FePtCu₂ (space group P4mm) by r2SCAN → density 12.31 g/cm³, mean distance to the nearest neighbour 2.547 Å, lattice constant a 2.708 Å, lattice constant c 6.951 Å, mean distance from the Pt site to its 12 nearest neighbours 2.668 Å
Cd2SnS2Te (space group P3m1) by r2SCAN → density 6.139 g/cm³, mean distance to the nearest neighbour 2.819 Å, lattice constant a 4.087 Å, lattice constant c 10.01 Å, mean distance from the Cd site to its 6 nearest neighbours 2.842 Å
NiAs-type PtBi (space group P6₃/mmc) by PBEsol → density 14.87 g/cm³, mean distance to the nearest neighbour 2.852 Å, mean distance from Pt to its 6 nearest neighbours 2.852 Å
AgCuSb₂S₄ (space group I4̄2m) by PBEsol → density 5.393 g/cm³, mean distance to the nearest neighbour 2.423 Å, lattice constant a 6.607 Å, lattice constant c 7.663 Å, mean distance from the Sb site to its 4 nearest neighbours 2.607 Å